According to DFT-PBEsol, BaCd3O4 (space group Pm-3m) (remark: doubtful: the cell and its end members may not have kept one structure) has a mixing energy relative to CdO and BaO in the Fm-3m structure of 157.4 meV atom⁻¹.